DFT results

| crystal | symmetry | theory | result |
|---|---|---|---|
| NaLa2Ni2N3 | I4/mmm | r2SCAN | volume 16 Å³/atom |
| CuCsCl2 | R-3m | HSE06 | theoretical least direct gap 4.91 eV |
| BeNaP | P63/mmc | HSE06 | theoretical band gap 2.2 eV |
| ZnPbF6 | R-3 | r2SCAN+rVV10 | bulk modulus 34 GPa |
| FeCoBi2O6 | Pmc21 | r2SCAN+U | largest atomic moment 3.73 μB; magnetisation 0.09 T; lead of parallel spins over the best other order -146 meV per magnetic atom |
| InAu2Lu2 | P42/mnm | r2SCAN | magnetic moment 0.0 μB/atom |
| Cs2MnVF6 | Pmma | r2SCAN+U | volume 19 Å³/atom |
| Fe2Na2Se3S | C2 | r2SCAN+rVV10 | formation energy -0.8 eV/atom |
| BiHgCs6F2 | Fm-3m | PBEsol | density 5.13 g/cm³; states at Fermi level 0.52 per eV per atom |
| KN3H2 | Cmme | HSE06 | theoretical least direct gap 2.86 eV |
| BeNi3Sc2 | P63/mmc | r2SCAN | magnetic moment 0.0 μB/atom |
| NiS3 | Pnnm | r2SCAN+rVV10 | density 3.91 g/cm³; cohesive energy 3.84 eV/atom; states at Fermi level 0.255 per eV per atom |